DFT results

Crystal & Symmetry & Functional & Formation energy [eV per atom] & lab value \\
\hline
tetragonal ZrO2 (zirconia) & P42/nmc & r2SCAN meta-GGA & -3.71 & ZrO2 (baddeleyite, P21/c): formation enthalpy = -258.2 kcal/mol \\
LuNiSi3 & Cmmm & vdW-DF-cx & -0.70 & - \\